DFT results

Within MS2, ScCu2Ag3 [No. 44] (remark: doubtful: it includes the strain energy of another functional's geometry) is found to have a ΔEf of -0.11 eV atom⁻¹.

Zr3Ni4Bi2Sb2 [I-42m] was studied in r²SCAN, where its ΔEf equals -0.60 eV atom⁻¹.

Within PBEsol, Ge3C2 [No. 44] is found to have a ΔEf of 0.49 eV atom⁻¹.

Within r²SCAN+SOC, PtAg5 [P-62m] (remark: doubtful: it includes the strain energy of another functional's geometry) is found to have a ΔEf of 0.00 eV atom⁻¹.

Within r²SCAN+SOC, TiNb2Ge6 [No. 21] is found to have a ΔEf of -0.36 eV atom⁻¹.

Within r²SCAN, Pt3SnSeS7 [No. 8] (remark: doubtful: it includes the strain energy of another functional's geometry) is found to have a ΔEf of -0.47 eV atom⁻¹.

ZrMn6AlIn5 [No. 187] was studied in PET-OMat-S (machine-learned potential), where its ΔEf equals 0.01 eV atom⁻¹.

ZrIrAl2 [No. 63] was studied in r²SCAN, where its ΔEf equals -0.90 eV atom⁻¹.